Simulation summary

1. AlTi$_2$La$_3$O$_9$ (P$\bar{3}$m1, No. 164), +4.5% shear deformation between [0001] and [11$\bar{2}$0]: DFT-PBE net magnetic moment μ 0.05 μ_B/atom
2. Fe$_4$N (Pm$\bar{3}$m, No. 221): vdW-DF-C09 net magnetic moment μ 1.72 μ_B/atom [lab value: saturation moment per atom 1.8 μB]
3. HfNi$_2$O$_4$ (P2$_1$, No. 4): DFT (r2SCAN) net magnetic moment μ 0.00 μ_B/atom
4. LiCoNiF6 (P42nm): PBE+U net magnetic moment μ 0.00 μ_B/atom
5. MnAg$_5$F$_8$ (P$\bar{1}$, No. 2): PBE+U net magnetic moment μ 0.29 μ_B/atom
6. RbSrMnO3 (Cmce): DFT (r2SCAN) net magnetic moment μ 0.67 μ_B/atom
7. Co$_4$B$_3$ (C2/c, No. 15), -0.5% [001] uniaxial strain: DFT-PBE net magnetic moment μ 0.17 μ_B/atom
8. TaNbCo4 (P-6m2): DFT-PBEsol (remark: doubtful) net magnetic moment μ 0.32 μ_B/atom
9. Al$_2$CrF$_9$ (P$\bar{3}$m1, No. 164): DFT (r2SCAN) net magnetic moment μ 0.25 μ_B/atom
10. Mn$_3$VO$_6$ (Cmmm, No. 65): DFT (r2SCAN) net magnetic moment μ 1.31 μ_B/atom
11. MnHfSr$_2$O$_6$ (P4/mmm, No. 123), -1% [001] uniaxial strain: DFT-PBEsol (remark: not the ground state) net magnetic moment μ 0.30 μ_B/atom
12. FeLiAs (P4/nmm, No. 129), lattice fixed to that of LiFeP: DFT-PBEsol net magnetic moment μ 0.08 μ_B/atom
13. MnFeB (Fmmm, No. 69): DFT-PBE net magnetic moment μ 0.98 μ_B/atom
14. Tl3CeF6 (Fm-3m): DFT-PBEsol net magnetic moment μ 0.08 μ_B/atom
15. Co$_4$Ta$_5$P$_4$ (I4/m, No. 87): DFT-PBE net magnetic moment μ 0.00 μ_B/atom
16. NiCoFeMn (Amm2, No. 38): DFT-PBE net magnetic moment μ 2.13 μ_B/atom [lab value: NiCoFeMn (fcc, Fm-3m): saturation moment per atom 0.19 μB (as-cast, not at 0 K)]
17. V$_2$CrRbO$_7$ (P2/c, No. 13): DFT (r2SCAN) net magnetic moment μ 0.27 μ_B/atom
18. Cr$_2$AgLi$_3$F$_{12}$ (P$\bar{3}$, No. 147): DFT (r2SCAN) net magnetic moment μ 0.22 μ_B/atom
19. LaBiFe2O6 (R32), -2.4% biaxial strain in the (0001) plane: DFT-PBE net magnetic moment μ 0.61 μ_B/atom
20. CuVCl$_2$F (C2/m, No. 12), at p = 1.5 GPa: hybrid DFT (HSE06) net magnetic moment μ 0.00 μ_B/atom
21. CuAg$_2$Co (Ama2, No. 40), -2% [010] uniaxial strain: DFT-PBEsol net magnetic moment μ 0.35 μ_B/atom
22. cubic RuSrO$_3$ (Pm$\bar{3}$m, No. 221): TPSS (remark: doubtful) net magnetic moment μ 0.37 μ_B/atom [lab value: RuSrO3 (perovskite): saturation moment per atom 0.32 μB (approximate, ground state)]
23. hexagonal Gd$_2$O$_3$, -3% [11$\bar{2}$0] uniaxial strain: DFT-PBEsol net magnetic moment μ 2.80 μ_B/atom
24. RuSnSr$_2$O$_6$ (P4/mmm, No. 123): hybrid DFT (HSE06) net magnetic moment μ 0.20 μ_B/atom